DFT results

Q: What does rev-vdW-DF2 give for the SiH₃SiHSiH₃/CoSi(100) adsorption system (Co/Si-terminated, 4.3 PF₃/nm² preadsorbed) (1.17 nm² cell) (remark: this method missed its lab check on clean surfaces; an adsorbate has partly split)?
A: The ΔE_f [SiH₄(g)/H₂(g) reference] is -0.67 eV and the adsorption energy difference from the bare surface (positive if weaker) is 2.83 eV.